First-principles data

QSGW predicts that zinc silicon nitride (R3m) (at 9 gigapascals) has a calculated energy gap of 3.1 eV. r²SCAN predicts that AlBiO3 (Cm) has a calculated energy gap of 2.6 eV. GW (G0W0 from r²SCAN) predicts that Cs4Sn3PbSb4 (P3m1) (-1.6% biaxial strain in the (10-10) plane) has a calculated energy gap of 0.4 eV. HSE predicts that As6Ga5In3P2 (R3m) (strained +2.4% in shear between [1-100] and [0001]) has a calculated energy gap of 0.6 eV. HSE gives HgPtW (P4/nmm) a calculated energy gap of 0.0 eV. HISS+SOC predicts that Hf3CN2 (Immm) (on the lattice of Hf3BN2) has a calculated energy gap of 0.0 eV. r²SCAN+rVV10 predicts that GeSc2SiTe6 (R3) has a calculated energy gap of 0.8 eV. SCAN predicts that As2Ga3N (P3m1) has a calculated energy gap of 0.0 eV. PBEsol+D3 gives In2S2Se2Zn (P1) (at 6 gigapascals) a calculated energy gap of 1.2 eV. HISS gives AlIn2NP2 (I-4m2) (keeping the In2AlNAs2 lattice) a calculated energy gap of 1.0 eV. evGW0@r²SCAN gives RbSnInBr6 (P312) a calculated energy gap of 4.0 eV. HSEsol gives rutile stannic oxide (P42/mnm) (strained +3% in shear between [001] and [110]) a calculated energy gap of 2.7 eV. In experiments on unstrained SnO2 (tetragonal, P42/mnm), the band gap is 3.6 eV.